Crystal & System & Functional & Remark & Adsorption energy (negative if bound) [eV] & Change in adsorption energy from the clean surface (positive if weaker) [eV] \\
\hline
Ru(PF3)5 adsorbed on Ru(0001) precovered with 1.9 PF3 per nm² & 1.59 nm² cell & optB88-vdW//rev-vdW-DF2 & the same calculation in rev-vdW-DF2 missed its lab check on clean surfaces & -0.99 & -0.25 \\